BeCsCl$_3$ (Cmc2$_1$, #36)
functional: MS2
remark: doubtful: it includes the strain energy of another functional's geometry
formation enthalpy: -1.84 eV atom⁻¹

RbK4AuAs2 (R-3m, #166), in the RbK4AuSb2 lattice
functional: HSE06
calculated direct band gap: 0.987 eV

Cd$_2$MgSe$_2$Te (Cm, #8)
functional: sX-LDA
calculated energy band gap: 1.53 eV

SrRaBr$_4$ (R$\bar{3}$m, #166)
functional: LDA
effective mass of electrons: 0.29 mₑ

NiRbAsF$_6$ (P3, #143), keeping the RbNiSbF$_6$ lattice
functional: optPBE-vdW
magnetic moment: 0.22 μB per atom

AlSb (F-43m)
functional: GGA-PBEsol
Tr(κ$_L$)/3 at room temperature: 41.05 W/(m·K)
isotopically pure lattice thermal conductivity κ$_{pure}$ at room temperature, averaged over x, y and z: 41.92 W/(m·K)
measured: thermal conductivity 0.56 W/(cm K) (zincblende, 300 K)

SiSbSe3 (R-3)
functional: optPBE-vdW
effective mass of electrons: 0.15 mₑ

GeSe$_2$ (germanium(IV) selenide) (I$\bar{4}$2d, #122), biaxial ε$_∥$ = +3%, (110) plane
functional: LDA
calculated direct band gap: 1.608 eV
measured: unstrained GeSe2 (P21/c): band gap 2.5 eV (crystalline)